Calculated properties

| compound | symmetry | functional | remark | highest zone-center phonon frequency [cm⁻¹] |
|---|---|---|---|---|
| tetragonal BiLiSe2 | I41/amd, No. 141 | r²SCAN+rVV10 | without LO-TO splitting | 189 |
| Na3Li3Sc2F12 | Ia-3d | r2SCAN meta-GGA | without LO-TO splitting | 608 |
| monoclinic As3Hg2I | C2/c, No. 15 | r²SCAN+rVV10 | without LO-TO splitting | 260 |
| monoclinic CsGaO2 | Cm, No. 8 | r2SCAN meta-GGA | without LO-TO splitting | 844 |